r²SCAN+rVV10 gives SrPd₂Bi (R-3m) a Fermi-level DOS including spin-orbit effects of 0.60 per eV per atom.